α-cristobalite SiO2(101) with a single-silanol density of 4.9 nm⁻², gain peak (mostly the rock of CH3 bonded to N) in the infrared difference spectrum (after less before, reacting groups only, field normal to the surface, 20 cm-1 line width) of the step Hf-O-H* + Hf(NMe2)4 → Hf-O-Hf(NMe2)3* + HNMe2 (earlier: HfCl4 binds at O-H and loses Cl as HCl, then H2O replaces the grafted group's Cl with OH, releasing HCl (three times)), 1.6 nm² cell
functional: r2SCAN+rVV10
remark: not checked against measurements; the product may have lower forms
ΔIIR gained per cell (equal-height single line): 35 km/mol

monoclinic hafnium oxide, H–Sn defect pair (H_i–Sn_Hf), net spin 0 μB at charge -1 and 1 μB at charge -2, in a metastable form at charge -2
functional: DD-r2SCAN
remark: one charge is never the lowest (negative U); the pair isn't bound at some charges; such values missed their lab check
Franck–Condon shift dFC in charge state -1, from the geometry of charge state -2: 1.45 eV
Huang–Rhys S of the final charge state -1 after a vertical transition at the geometry of charge state -2: 28
effective phonon energy ħΩ in charge state -1, along the -1/-2 configuration coordinate: 48 meV
effective phonon energy ħΩ in charge state -2, along the -1/-2 configuration coordinate: 39 meV